Calculated properties

tetragonal CO2 (P42/mnm), starting from the P41212 structure by r²SCAN (remark: doubtful: it includes the strain energy of another functional's geometry) => energy per atom referenced to the R-3c structure -1.28 meV/atom
CaIrO3-type Ga2O3 (Cmcm) by GFN1-xTB (tight binding) => energy per atom referenced to the R-3c structure 236.1 meV/atom
hexagonal CSe2 (P63/mmc) by vdW-DF-C09 (remark: doubtful: it includes the strain energy of another functional's geometry) => energy per atom referenced to the R-3c structure 666.1 meV/atom
hexagonal Ni3C (P6322) by AM05 (remark: doubtful: it includes the strain energy of another functional's geometry) => energy per atom referenced to the R-3c structure 2.62 meV/atom